Simulation summary

formula	symmetry	system	method	remark	result
L21 Pd2HfAl	-	-	r2SCAN	-	volume per atom 16.3 A^3/atom
moganite (SiO2)	-	Be(i) center	r2SCAN, against HSE06's band edges	-	donor ionization energy 2.61 eV; energy separation between the deepest defect level and the nearest band edge 2.61 eV
2H-LaBr2	P63/mmc	-	the RPA on parting layers (on PBEsol's orbitals, with r2SCAN+rVV10's spacing and relaxation)	-	RPA interlayer binding energy 10.7 meV/Å²
Sc24Ge8N16F	P-6m2	no spin	r2SCAN	-	D_calc 4.65 g/cm3; cohesive energy Ec 5.90 eV/atom; density of states at the Fermi level 0.21 per eV per atom
Na6ZnS4	P63mc	-	r2SCAN+rVV10	-	D_calc 2.38 g/cm3; ΔE vs. competing phases -19 meV per atom; cohesive energy Ec 3.14 eV/atom
Sn5Te6	C2/m	-	r2SCAN+rVV10	-	shear elastic modulus 17 GPa; elastic modulus (E) 45 GPa
Y2PtGa	P21/m	-	r2SCAN	-	B0 85 GPa
TlSc15Ta16O64	C2	-	r2SCAN	-	D_calc 7.08 g/cm3; ΔE vs. competing phases 2 meV per atom; cohesive energy Ec 7.27 eV/atom
(101) Pd7Se4 surface	P21212	-	r2SCAN	perhaps lowered by a distortion	surface energy σ 0.87 J m⁻²
Fe7Al3	C2/m	-	r2SCAN	-	B0 151 GPa
Fe3GaAl2	Pmmm	(103) surface	r2SCAN	-	workfunction 4.45 eV
Ta4CoC2	P-3m1	-	r2SCAN	-	D_calc 14.07 g/cm3; ΔE vs. competing phases 165 meV per atom; cohesive energy Ec 7.83 eV/atom; density of states at the Fermi level 0.34 per eV per atom
Cu3SnP7	P21/m	-	a search for surface states (r2SCAN)	may differ on a face or cut of like energy	computed extent of unoccupied surface states into the band gap 0.00 eV; computed extension of filled surface states into the gap from the valence band edge 0.10 eV; computed portion of the bandgap spanned by surface states 0.10 eV
(110) Zr4FeCo surface	I422	-	RPBE	on (110), N next to Zr, H to Fe and Zr	RPBE activation energy for NH3 dissociation from the gas phase 0.07 eV; activation barrier Ea for NH3(ads) dissociation calculated with the RPBE functional 0.79 eV; RPBE transition-state energy for NH3 dissociation 0.066 eV; dissociative chemisorption energy of NH3 with fragments on neighbouring sites at the RPBE level -1.66 eV
Zr6NiGa2	P-62m	-	r2SCAN	-	ΔHf -0.44 eV/atom
Sb8S3	R-3m	-	r2SCAN+D4	-	D_calc 5.76 g/cm3; ΔE vs. competing phases 62 meV per atom; density of states at the Fermi level 0.05 per eV per atom
Na2ZnSiSe4	I-4	-	r2SCAN	-	ΔHf -0.96 eV/atom
Bi14Mo5O36	C2	H(i) center	the study of a defect (r2SCAN, against HSE06's band edges)	-	E_f(defect) at EF = (EV + EC)/2 for the most favorable chemical potentials 0.31 eV
cubic Zn3N2	-	C(i) center	r2SCAN	-	relaxation volume Ω_rel of an interstitial carbon atom 18.2 Å³; change in the cell's net magnetic moment due to a single carbon interstitial 0.81 μ_B
SiTeS	P21/c	-	r2SCAN	-	D_calc 3.32 g/cm3; ΔE vs. competing phases 24 meV per atom; cohesive energy Ec 3.71 eV/atom
ZrTe2S	P21/m	-	rev-vdW-DF2	-	D_calc 5.78 g/cm3; ΔE vs. competing phases 57 meV per atom; density of states at the Fermi level 0.37 per eV per atom
Ba2SbH	P4/nmm	-	G0W0@r2SCAN	-	computed Eg (G0W0) 1.50 eV
(210) RhAl31Bi16Sb16 surface	C2	-	r2SCAN+rVV10	-	surface energy σ 0.66 J m⁻²
Y2Ga3Si	Pmm2	-	r2SCAN	-	magnetic moment 0.00 Bohr magnetons per atom